First-principles data

compound  case  functional  remark  electric quadrupole coupling constant C_Q of the O-17 nucleus [MHz]  quadrupolar asymmetry parameter η_Q
amorphous InGaZnO_x (In/Ga/Zn molar ratio 2/2/1)  O atom (bonded to 3 In; 3.08 Å from the defect) at interstitial H (charge -1; as a hydroxyl; nearest metals Zn at 2.4 Å, Ga at 2.5 Å, In at 2.5 Å, In at 3.0 Å and Ga at 3.2 Å)  r²SCAN  such values missed their lab check; a learned potential made the glass; it may ionize in a larger cell; metals trap two of the electrons, and in HSE06 such forms are almost never as stable as charge +1  4.49  0.41
low-density amorphous InGaZnO4 (4.75 g/cm³)  O atom (bonded to 2 In and 1 Ga; 2.83 Å from the defect) at an O vacancy holding one H (charge +1; as H on metal; the missing O was bonded to 2 Ga and 1 Zn; nearest metals Ga at 1.7 Å, Ga at 1.9 Å, Zn at 2.3 Å, Ga at 3.6 Å and In at 3.8 Å)  r²SCAN  such values missed their lab check; a learned potential made the glass  5.22  0.65